## Si3N4, recoiling N atom, β-Si3N4 structure, on a threefold axis, bonded to 3 Si, 182-atom cell at 0 K, kicked about 3° off the line of one of its bonds, away from that neighbour, 58° from pointing at a bonded neighbour, 92° from the c axis, on a line that passes 1.2 Å from the N atom 2.5 Å ahead, one trajectory after a recoil of 17.2 eV
PBEsol on r2SCAN geometries results
remark: not checked against measurements
maximum potential energy along the trajectory relative to the perfect crystal: 13.53 eV

## SiO<sub>2</sub> (silica), recoiling Si atom, α-quartz structure, bonded to 4 O, 180-atom cell at 0 K, kicked about 3° off the line of one of its bonds, away from that neighbour, 66° from pointing at a bonded neighbour, 68° from the c axis, on a line that passes 1.4 Å from the Si atom 4.7 Å ahead, one trajectory after a recoil of 39.1 eV
r2SCAN results
remark: not checked against measurements
maximum potential energy along the trajectory relative to the perfect crystal: 32.24 eV

## Si (silicon) [Fd-3m], recoiling Si atom, struck atom bonded to 4 Si, 20.6 eV transferred, single event, 144 atoms per cell, 0 K, initial momentum along [0.78 0.26 1], 25° off the direction to a bonded atom, Si lying 3.7 Å downrange at a lateral offset of 0.9 Å
r2SCAN results
remark: not checked against measurements
maximum potential energy along the trajectory relative to the perfect crystal: 17.99 eV

## SiC (silicon carbide) [P6<sub>3</sub>mc], recoiling Si atom, polytype 4H, site: one of the inequivalent positions, coordination: 4 C, cell: 192 atoms at 0 K, recoil: ≈3° off a bond axis and toward that neighbor, angle to closest bond direction: 3°, angle to c: 109°, impact parameter: 0.1 Å to C lying 1.9 Å ahead, recoil energy: 22.6 eV, one run
PBEsol on r2SCAN geometries results
remark: not checked against measurements
maximum potential energy along the trajectory relative to the perfect crystal: 16.57 eV